1. chromium tungsten nitride (CrWN2) (R3m), (11-20)-oriented surface, slab thickness = 4.3 Å: vdW-DF-cx (remark: not the ground state) work function 4.12 eV
2. intermetallic Y2CuAl3(10-10) slab (P63/mmc), slab thickness = 14.3 Å: r2SCAN meta-GGA work function 3.16 eV
3. intermetallic Mg2Hf2Pt3(10-11) slab (R-3m), slab thickness = 11.7 Å: r2SCAN meta-GGA work function 3.30 eV
4. FeCuSr2O3S(100) slab (P4/nmm), slab thickness = 3.8 Å: HSE03 (remark: doubtful: this k-mesh is coarse for a metal) work function 3.10 eV
5. Zr4NS, film with its surfaces parallel to the (110) planes, thickness ≈ 8 Å, indexed as {100} in the underlying tetragonal cell, Te substituted for the outermost S: DFT (PBEsol) work function 3.38 eV
6. scandium zirconium antimonide (Sc5ZrSb6) (C2/m), (010)-oriented surface, slab thickness = 18.4 Å: HSE06 hybrid DFT work function 3.91 eV
7. nickel hafnium arsenide (NiHfAs2) (Pnma), (001)-oriented surface, slab thickness = 6.5 Å: r2SCAN+rVV10 work function 5.03 eV
8. niobium titanium carbide (NbTi2C3) (P-3m1), (10-10)-oriented surface, slab thickness = 10.7 Å: HSE06 hybrid DFT work function 4.10 eV
9. hafnium oxide (Hf4O) (Fdd2), (010)-oriented surface, slab thickness = 13.9 Å: SOGGA work function 3.43 eV
10. intermetallic ZrCu3(0001) slab (P63/mmc), slab thickness = 10.4 Å: MS0 work function 4.19 eV
11. hexagonal InNi3(0001) slab, slab thickness = 6.2 Å: DFT (PBEsol) work function 4.80 eV
12. niobium tungsten titanium carbide (Nb2WTiC4) (R3m), (11-20)-oriented surface, slab thickness = 4.6 Å: DFT (PBEsol) work function 4.20 eV